First-principles data

crystal	system	functional	average DOS within approximately ±0.4 eV of the Fermi level [states/eV per atom]
L10 TiGa	Oᵢ⁰, 32-site supercell	DFT (PBEsol)	0.675